DFT results

Compound; Space group; Theory; Convex hull distance ΔE_hull [meV atom⁻¹]; Cohesive energy [eV per atom]; Calculated density [g/cc]; expt.
SrTi(PO4)2; C2/m; r2SCAN; 0.0; 5.95; 3.48; SrTi(PO4)2 (C2/c): density = 3.492 g/cm³ (single crystal, 298 K, X-ray density, single-crystal X-ray diffraction)